Calculated properties

formula; space group; case; theory; remark; electron affinity [eV]
Zr2TiSn2Se10; No. 12; two-dimensional (2D) nanosheet, 1L; rVV10; -; 5.56
Rb2NiH4; -; thin (100)-oriented layer, ca. 9 Å thick, in the ordered crystal's own setting, outermost H sites occupied by F; DFT-r2SCAN; -; 2.46
Ge5S2Se2Te; Cm; (010) surface, 7.8 Å film; rev-vdW-DF2; -; 3.92
VPtSe4; No. 12; two-dimensional (2D) nanosheet, 2 layers thick; rVV10; -; 5.11
AgAlO2(110); No. 122; 10.5-Å-thick slab; DFT (LDA); -; 5.21
beta-As2Te3; R-3m; sheet, 3 layers; MS2; -; 4.36
Mg2SnSiP4; I-4; (100) surface, 5.8 Å film; N12-SX; -; 3.52
β-RbCrCl3(100); -; 12.0-Å-thick slab; DFT-PBEsol; not the ground state; 3.02
clinopyroxene NaFeGe2O6(110); -; 13.1-Å-thick slab; DFT-PBEsol; not the ground state; 5.58
KTlAu2Te2(11-20); No. 164; 9.3-Å-thick slab; DFT-r2SCAN; -; 2.78
Pb3SnS3Se; R3m; (11-20) surface, 10.4 Å film; HISS+SOC; doubtful: the cell's symmetry or starting geometry may have kept it from a lower structure; 3.91
SrCuInSe3(010); No. 11; 8.1-Å-thick slab; DFT-HSE06; -; 3.47
LaCoC2(010); No. 9; 10.8-Å-thick slab; r2SCAN+rVV10; -; 2.86
CsCuSe(100); No. 63; 5.4-Å-thick slab; DFT-PBEsol; -; 0.84
SrScCuTe3(010); No. 11; 8.4-Å-thick slab; DFT-r2SCAN; -; 3.42
Mg3ZnO4(100); No. 129; 6.0-Å-thick slab; DFT-HSE06; -; 2.71